r²SCAN predicts that the Ca-In-Bi compound CaIn6Bi (space group Cmmm) has a volume-normalised absorption cross-section of a small spherical particle in water over 400–700 nm of 8.6 μm²/μm³ and a volume-normalised absorption cross-section of a small spherical particle in water over 700–1350 nm of 1.7 μm²/μm³.